Simulation summary

GeSb2STe3, 2D form by HSE06 (remark: doubtful) → conduction band minimum below the vacuum level 4.63 eV
NaN3 [C2/m], (100) surface, 8.9 Å film by LDA → conduction band minimum below the vacuum level 1.80 eV
Ga2AlN3 [P3m1], (11-20) surface plane, d_slab = 9.5 Å by PBEsol → conduction band minimum below the vacuum level 3.89 eV
KHgSb [P63/mmc], (11-20) surface plane, d_slab = 9.6 Å by HSE06 → conduction band minimum below the vacuum level 2.90 eV